DFT results

formula	symmetry	case	method	surface energy [J/m2]
LaZr2Ir2(1 0 0)	I4/mmm	6.8 Å film	r²SCAN	1.70